formula	space group	case	functional	remark	surface energy [J m⁻²]
AgInTi	P63/mmc, #194	(11-20) face, 4.6 Å thick film	HSE12s	doubtful: it includes the strain energy of another functional's geometry	1.00
GeMgSr	Pnma, #62	(100) face, 11.6 Å thick film	SCAN	doubtful: it includes the strain energy of another functional's geometry	1.13